Formula	Space group	Case	Method	Remark	Result
AuCuSn2	P-3m1	+1.5% biaxial strain in the (10-10) plane	PBEsol	-	density of states within about 0.2 eV of the Fermi level 0.328 states/eV per atom; mean Fermi velocity 11.17 10⁵ m/s; energy relative to the unstrained cell 2.939 meV/atom; mean in-plane stress, positive in tension 1.685 GPa
P	Cmce, orthorhombic	-	PBE+D3(BJ)	-	density of states within about 0.2 eV of the Fermi level 0.043 states/eV per atom
ScYbSi2	Amm2, orthorhombic	+0.75% biaxial strain in the (100) plane	SCAN	-	density of states within about 0.2 eV of the Fermi level 0.536 states/eV per atom; mean Fermi velocity 3.659 10⁵ m/s
ordered CoNiGe0.5Si1.5	Pm, monoclinic	-	revPBE	-	density of states within about 0.2 eV of the Fermi level 0.356 states/eV per atom
SnCuO2	P4mm, tetragonal	-	r2SCAN+rVV10	doubtful: it relaxed to a cell whose proportions differ from the given one's by over 8%	density of states within about 0.2 eV of the Fermi level 0.273 states/eV per atom; mean Fermi velocity 4.621 10⁵ m/s
NiCo2Pd	P2_1/m, monoclinic	-	PBEsol	-	density of states within about 0.2 eV of the Fermi level 0.968 states/eV per atom; spin polarisation near the Fermi level -67.40 %; largest spin moment on one atom 1.738 μB
AgInTe2	P-42_1m, tetragonal	+4.5% biaxial strain in the (100) plane	PBE	doubtful	density of states within about 0.2 eV of the Fermi level 0.323 states/eV per atom
MoSSe	P3m1, trigonal	on the lattice of HfSSe	optB88-vdW	doubtful	density of states within about 0.2 eV of the Fermi level 0.730 states/eV per atom
Ir3PtSiGe3	Pm, monoclinic	-	PBE	-	density of states within about 0.2 eV of the Fermi level 0.331 states/eV per atom
WC-type NbN	P-6m2	-	r2SCAN	-	density of states within about 0.2 eV of the Fermi level 0.085 states/eV per atom; energy relative to the P63/mmc structure -22.36 meV/atom
Al2Pb	Immm, orthorhombic	-	PBE	-	density of states within about 0.2 eV of the Fermi level 0.482 states/eV per atom; mean Fermi velocity 12.07 10⁵ m/s
PbSiBi2	R3m, rhombohedral	-	PW91	-	density of states within about 0.2 eV of the Fermi level 0.417 states/eV per atom